Q: What does DFT-r2SCAN give for Ag2MgGeSe4 (C2, No. 5)?
A: The total energy with respect to the I-42m-ordered phase is -19.46 meV per atom.

Task: estimate the SCAN+rVV10 result for ordered Hg0.75Zn0.25Te (Pmm2, No. 25) (remark: doubtful: it includes the strain energy of another functional's geometry).
Answer: total energy with respect to the I-42m-ordered phase 1.858 meV per atom

Task: estimate the DFT-r2SCAN result for ZnCu2GeSe4 (Aem2, No. 39).
Answer: total energy with respect to the I-42m-ordered phase 0.901 meV per atom

Q: What does DFT-PBEsol give for ZrZnCu2Se4 (C2, No. 5)?
A: The total energy with respect to the I-42m-ordered phase is -1.405 meV per atom.

Q: What does DFT-HSE06 give for GaCu2AuS4 (Ama2, No. 40) (remark: doubtful: it includes the strain energy of another functional's geometry)?
A: The total energy with respect to the I-42m-ordered phase is -1.331 meV per atom.

Task: estimate the r2SCAN+rVV10 result for HgK2SiTe4 (P4/nbm, No. 125) (ordered P-42m structure with 100% unlike-atom pairs) (remark: doubtful: it includes the strain energy of another functional's geometry).
Answer: total energy with respect to the I-42m-ordered phase 18.67 meV per atom

Q: What does r2SCAN+rVV10 give for FrRb2TaTe4 (P-42c) (P222 order with 33% unlike pairs) (remark: doubtful: it includes the strain energy of another functional's geometry)?
A: The total energy with respect to the I-42m-ordered phase is 5.027 meV per atom.

Task: estimate the DFT-r2SCAN result for ordered Cd0.75Hg0.25Te (Pc, No. 7).
Answer: total energy with respect to the I-42m-ordered phase -0.466 meV per atom

Q: What does PBEsol+D3(BJ) give for AgZn2GaS4 (Aem2) (remark: doubtful: it includes the strain energy of another functional's geometry)?
A: The total energy with respect to the I-42m-ordered phase is 20.80 meV per atom.

Task: estimate the DFT (LDA) result for ScBiCu2Se4 (Pmm2, No. 25) (remark: doubtful: it includes the strain energy of another functional's geometry).
Answer: total energy with respect to the I-42m-ordered phase 2.402 meV per atom

Q: What does DFT-HSE06 give for GaCu2AuTe4 (Pmm2, No. 25) (remark: doubtful: it includes the strain energy of another functional's geometry)?
A: The total energy with respect to the I-42m-ordered phase is 0.948 meV per atom.

Task: estimate the DFT-r2SCAN result for Cu2CdSnS4 (C2).
Answer: total energy with respect to the I-42m-ordered phase 4.394 meV per atom